First-principles data

Formula	Space group	System	Functional	Result
monoclinic OsAsS	No. 4	-	r²SCAN+rVV10	cell volume per atom 16 A^3/atom
InTe	Fm-3m	(311) surface	r²SCAN	specific surface energy 0.3 J/m2